tetragonal BaAu3Ga in I4mm by TM -> E_f -0.46 eV atom⁻¹
CaMgLaWO6 in Cm by r2SCAN+D3(BJ) -> average volume per atom 13.3 A^3/atom